Computed values

crystal, space group, system, functional, remark, result
scandium indium oxide Sc2In4O9, #165, -, hybrid DFT (HSE06), -, "calculated smallest direct band-gap energy Eg,dir 4.19 eV; density 6.21 g/cm³; signed distance to the hull of all other phases (positive above) 43 meV/atom"
Ta4Mo, I4/mmm, -, DFT (r2SCAN), -, net magnetization 0.0 Bohr magnetons per atom
ZnBeS2, I-42d, -, Boltzmann equation in r2SCAN, -, "fractional contribution of intermode tunnelling to κph at T = 300 K from the phonon Boltzmann equation in r2SCAN 1.00 %; κL anisotropy (max/min) at 300 K from the r²SCAN phonon BTE 1.02; lowest principal lattice thermal conductivity at 300 K from the phonon Boltzmann equation with r2SCAN force constants 20.95 W/(m K); mean ratio of phonon line width to phonon frequency at 300 K (DFT-BTE, r2SCAN) 0.60 %; r2SCAN direction-averaged lattice thermal conductivity κL at 300 K 21.16 W/(m K)"
beryllium tungsten oxide Be4WO7, #216, "temperature: 300, mass of: W, mass: 48.0", "Boltzmann equation in r2SCAN, with W's mass set to 48", -, "κl,avg (300 K, BTE, r2SCAN, mass of one element modified) 58.61 W/(m K); maximum directional κL at 300 K from the r2SCAN phonon Boltzmann transport equation with one element's mass modified 58.61 W/(m K); lattice thermal conductivity along the least conductive direction at 300 K (BTE, r2SCAN, one element's atomic mass modified) 58.61 W/(m K); κ_lat anisotropy ratio (max/min) at 300 K from the r2SCAN phonon BTE with mass substitution on a single element 1.00; isotopically pure average lattice thermal conductivity at 300 K (r2SCAN, BTE, one element's mass changed) 58.95 W/(m K); average frequency-normalised phonon broadening at 300 K from Boltzmann transport in r2SCAN with a modified mass for one element 0.53 %"
rubidium copper oxide RbCuO2, #63, -, r2SCAN+U, -, density 3.87 g/cm³; signed distance to the hull of all other phases (positive above) -32 meV/atom
GaBiTeO6, #149, -, DFT (PBEsol), -, G 64 GPa; tensile modulus 168 GPa
InSiTe3, P-31m, -, phonons at Γ and the response to a field (r2SCAN+rVV10), -, εs (AMSET input) 17.3; ħω_po 17 meV
Sr2CuIn3 intermetallic, #8, -, DFT (r2SCAN), -, net transport spin polarization along the majority-spin direction 0.00 %; smallest unscreened plasma frequency for any polarisation direction 2.75 eV; max. eigenvalue of the ωp tensor 4.09 eV; resistivity–MFP product 21.9 10⁻¹⁶ Ω m²; best-axis resistivity scaling figure of merit ρ0 × λ 16.2 10⁻¹⁶ Ω m²; (ρλ)_max (worst axis) 28.2 10⁻¹⁶ Ω m²
Sc2SbS, #166, spin-orbit: if heavy, "Eliashberg theory (on r2SCAN's linear response, with PBEsol's spin-orbit correction)", -, "ξ0 (clean limit, r2SCAN + any SOC correction) 618 nm; electron–phonon coupling constant times mean square phonon energy (r2SCAN, including any spin–orbit correction) 216 meV²"
bismuth manganese scandium oxide Bi2MnScO6, #15, -, r2SCAN+U, the magnetic order is undecided, "maximum local magnetic moment 3.34 μB; saturation magnetization 0.00 T; lowest energy among non-FM spin configurations, referenced to FM 0.0 meV per magnetic atom"
Ba2SrY2Cu2PtO10, C2/m, -, Boltzmann equation in r2SCAN+U, without scattering by spins, "ratio of maximum to minimum directional lattice thermal conductivity at 300 K from the Boltzmann transport equation with r2SCAN+U 1.45; lowest directional κL at 300 K (r2SCAN+U, phonon BTE) 2.96 W/(m K); average lattice thermal conductivity at 300 K from the Boltzmann transport equation with r2SCAN+U 3.81 W/(m K); average κ_lat (r2SCAN+U, 300 K, grain size 20 nm) 2.04 W/(m K)"
Ca4NdO10B3, #8, -, hybrid DFT (HSE06), 4f levels left out, "calculated smallest direct band-gap energy Eg,dir 6.20 eV; calculated band gap with SOC 6.19 eV"
InLiSi2O6 clinopyroxene, -, -, DD-r2SCANH with spin-orbit coupling, -, lowest direct band-to-band transition energy minus band gap in DD-r2SCANH 0.15 eV
yttrium gallium sulfide Y3GaS6, #36, -, r2SCAN with independent particles and HSE06's gap, -, Abbe value 14.9; spread of the absorption onset energy E_onset between polarisations 0.14 eV; electronic contribution to the relative permittivity at the independent-particle level 5.85; theoretical maximum solar cell efficiency for a film 500 nm thick 2.3 %; abs. coeff. (589 nm) 0.00 per μm
lithium lead oxide Li2PbO3, #15, -, hybrid DFT (HSE06), -, atomic volume 11 Å³ per atom
Co2NdAsN, #63, -, DFT (r2SCAN), -, E_form -0.7 eV/atom